{"formula": "MoTbO4F(001)", "sg": "No. 14", "case": "O termination above F (out of OF), O (out of OF) and Mo", "xc": "r2SCAN", "remark": "4f levels left out", "filled surface states above valence top [eV]": 0.17, "tensile surface stress averaged over directions [N/m]": 0.8}
{"formula": "La5CuTi2O7S5", "sg": "Pnma", "case": "(100) surface, ending in S over O", "xc": "r2SCAN", "filled surface states above valence top [eV]": 0.48, "empty surface states below conduction bottom [eV]": 0.15, "tensile surface stress averaged over directions [N/m]": -0.1}
{"formula": "orthorhombic YF3(101)", "case": "F termination above F", "xc": "r2SCAN", "filled surface states above valence top [eV]": 0.53, "empty surface states below conduction bottom [eV]": 0.45, "tensile surface stress averaged over directions [N/m]": 2.1}
{"formula": "SrGeTeO6", "sg": "P312", "case": "(11-22) surface, ending in O over 2 O", "xc": "r2SCAN", "filled surface states above valence top [eV]": 0.86, "empty surface states below conduction bottom [eV]": 0.50, "tensile surface stress averaged over directions [N/m]": 0.9}
{"formula": "InMg2SbN4(010)", "sg": "No. 31", "case": "Mg2N2 termination above InSbN", "xc": "r2SCAN", "filled surface states above valence top [eV]": 0.16, "tensile surface stress averaged over directions [N/m]": -0.5}
{"formula": "CrYO4F(110)", "sg": "No. 12", "case": "half a layer of O termination above half a layer of O and Cr", "xc": "r2SCAN", "filled surface states above valence top [eV]": 0.46, "tensile surface stress averaged over directions [N/m]": 1.4}
{"formula": "CaSiTeO6(11-20)", "sg": "No. 149", "case": "O termination above O and O", "xc": "r2SCAN", "filled surface states above valence top [eV]": 1.19, "empty surface states below conduction bottom [eV]": 0.91, "tensile surface stress averaged over directions [N/m]": 1.1}
{"formula": "Al2Ba3As4(101)", "sg": "No. 62", "case": "2 Ba termination above BaAs", "xc": "r2SCAN+rVV10", "filled surface states above valence top [eV]": 0.13, "tensile surface stress averaged over directions [N/m]": 0.5}